First-principles data

Within DFT-PBEsol, Co$_{8}$Ta$_{3}$Ti in No. 156 (ε_[0001] = +0.75%, uniaxial) is found to have a density of states within about 0.4 eV of the Fermi level of 1.425 states/eV per atom, an energy relative to the unstrained cell of 0.787 meV/atom and a uniaxial stress, positive in tension of 2.902 GPa.
Within DFT-r2SCAN, Ru$_{8}$Nb$_{4}$TaTi$_{3}$ in No. 99 (P = 4 GPa) is found to have a density of states within about 0.4 eV of the Fermi level of 0.711 states/eV per atom.